compound & system & theory & remark & quadrupole coupling C_Q of ¹⁷O [MHz] \\
\hline
non-crystalline InGaZnO$_{4}$ & O atom (bonded to 1 Ga and 2 Zn; to 1 In, 1 Ga and 2 Zn without the defect; 3.16 Å from the defect) at interstitial H (charge +1; as a hydroxyl; nearest metals Zn at 2.3 Å, Ga at 2.5 Å, Zn at 2.6 Å, Ga at 2.7 Å and Zn at 3.4 Å) & LAK on r2SCAN geometries & such values missed their lab check; a learned potential made the glass; the sign means little, as η is near 1 & -3.33 \\